compound; symmetry; measured; functional; result
hexagonal K2 O4 S1; P6_3mc, hexagonal; K2 O4 S1 (II, Pnma): formation enthalpy -342.66 kcal/mol (298 K); r2SCAN; formation energy per atom -2.01 eV/atom
cubic H6 Na1 Rb2 Y1; Fm-3m, cubic; -; PBE; total magnetic moment per atom 0.00 μB/atom